Calculated properties

Q: What does DFT (r2SCAN) give for BaSrScNbO6 in R3?
A: The calculated direct band gap is 3.384 eV.